Calculated properties

SnSiC4N8 in P-43m by B3PW91 (remark: doubtful: it includes the strain energy of another functional's geometry) => energy of mixing from SiC2N4 and SnC2N4 in the Pn-3m structure -0.877 meV/atom